compound	symmetry	functional	result
Bi1 Cr1 F8 Na2	Cmmm, orthorhombic	HSE	max. abs. magnetic moment per Cr atom (within atomic spheres) 2.41 Bohr magnetons
NaTl2Cu2F7	I4/mmm	HSE	max. abs. magnetic moment per Cu atom (within atomic spheres) 0.83 Bohr magnetons